DFT results

LAK on r2SCAN geometries gives an O atom (bonded to 1 Ga and 2 Zn; 2.62 Å from the defect) at an O vacancy holding one H (charge -1; as H on metal; the missing O was bonded to 2 Ga and 1 Zn; nearest metals Ga at 1.2 Å, Ga at 1.7 Å, Zn at 2.7 Å, Ga at 3.5 Å and Zn at 3.6 Å) in amorphous Ga-Zn oxide (Ga:Zn = 1:1) (remark: such values missed their lab check; a learned potential made the glass; metals trap two of the electrons; the sign means little, as η is near 1) a quadrupole coupling C_Q of ¹⁷O of -4.61 MHz.
r²SCAN gives an O atom (bonded to 1 In, 1 Ga and 2 Zn; 3.90 Å from the defect) at interstitial H (charge +1; as a hydroxyl; nearest metals Ga at 2.4 Å, Ga at 2.4 Å, Zn at 2.4 Å, Ga at 2.8 Å and Zn at 3.1 Å) in amorphous In-Ga-Zn oxide (In:Ga:Zn = 1:4:1) (remark: such values missed their lab check; a learned potential made the glass) a quadrupole coupling C_Q of ¹⁷O of 1.96 MHz and a field-gradient asymmetry η of 0.65.
HSE06 on r2SCAN geometries predicts that an O atom (bonded to 2 In and 1 Zn; 2.92 Å from the defect) at interstitial H (charge -1; as a hydroxyl; nearest metals Zn at 2.6 Å, Zn at 2.6 Å, In at 2.6 Å, In at 2.8 Å and In at 2.8 Å) in amorphous In-Ga-Zn oxide (In:Ga:Zn = 2:1:3) (remark: such values missed their lab check; a learned potential made the glass; it may ionize in a larger cell; metals trap two of the electrons, and in HSE06 such forms are almost never as stable as charge +1; includes a lasting rearrangement of the glass) has a quadrupole coupling C_Q of ¹⁷O of 5.30 MHz.
HSE06 on r2SCAN geometries gives an O atom (bonded to 2 In and 1 Zn; to 2 In and 1 Ga without the defect; 2.59 Å from the defect) at an O vacancy with one H 4.0 Å away (charge -1; as H on metal; the missing O was bonded to 2 In and 1 Ga; the metals nearest to the vacant site are Zn at 1.7 Å, In at 2.0 Å, In at 2.5 Å, Zn at 3.0 Å and Ga at 3.5 Å) in a-InGaZnO₄ model prepared by cooling at 270 K/ps (remark: such values missed their lab check; a learned potential made the glass; it may ionize in a larger cell; metals trap two of the electrons, and in HSE06 such forms are almost never as stable as charge +1; the sign means little, as η is near 1) a quadrupole coupling C_Q of ¹⁷O of 2.60 MHz.
HSE06 on r2SCAN geometries gives an O atom (bonded to 1 In and 2 Ga; 3.85 Å from the defect) at an O vacancy (charge 0; the missing O was bonded to 3 Ga; nearest metals Ga at 1.5 Å, In at 2.2 Å, Ga at 2.8 Å, Ga at 2.9 Å and Ga at 3.4 Å) in amorphous In-Ga-O with In:Ga = 1:2 (remark: such values missed their lab check; a learned potential made the glass) a quadrupole coupling C_Q of ¹⁷O of 5.78 MHz.
r²SCAN gives an O atom (bonded to 1 In and 2 Ga; 3.23 Å from the defect) at an O vacancy (charge +2; the missing O was bonded to 1 In and 2 Ga; nearest metals Ga at 2.0 Å, In at 2.4 Å, Ga at 3.0 Å, Ga at 3.1 Å and Ga at 3.2 Å) in amorphous oxide with a metal composition of In:Ga:Zn = 1:2:1 (remark: such values missed their lab check; a learned potential made the glass) a quadrupole coupling C_Q of ¹⁷O of 4.16 MHz and a field-gradient asymmetry η of 0.59.
LAK on r2SCAN geometries gives an O atom (bonded to 3 In and 1 Zn; 3.14 Å from the defect) at an O vacancy (charge 0; the missing O was bonded to 3 In; nearest metals In at 1.7 Å, In at 1.8 Å, In at 2.1 Å, In at 3.5 Å and In at 3.8 Å) in amorphous In-Zn-O with In:Zn = 5:1 (remark: such values missed their lab check; a learned potential made the glass; it may ionize in a larger cell) a quadrupole coupling C_Q of ¹⁷O of 1.46 MHz.
HSE06 on r2SCAN geometries gives an O atom (bonded to 3 Ga at 1.84 to 1.98 Å) (the higher in coupling of 2 such) in glassy Ga₂O₃ (non-defective cell, melt-quench realization 5) (remark: such values missed their lab check; a learned potential made the glass) a quadrupole coupling C_Q of ¹⁷O of 6.96 MHz.